ωB97X-D3(BJ) run on intermediate in the gas-phase formation of CoHCl and BH₂Cl from CoCl₂ and BH₃ via ligand exchange, quartet, with both the old and the new bonds finished: scissile Co–Cl bond distance = 2.36 angstrom, Co-Cl Mayer bond order (bond broken by the reaction) = 0.49, scissile B–H bond distance = 1.27 angstrom, B-H Mayer bond order (bond broken by the reaction) = 0.72, separation of the cobalt and hydrogen atoms between which the reaction forms a bond = 1.85 angstrom, MBO of the Co–H bond that forms in the reaction = 0.27